low-density a-InGaZnO4 model with ρ = 5.24 g·cm⁻³, In atom (bonded to 5 O at 2.05 to 2.17 Å), pristine, quenched model 7 by HSE06 on r²SCAN geometries (remark: such values missed their lab check, which had only other elements; a learned potential made the glass) => QCC C_Q for In-115 216 MHz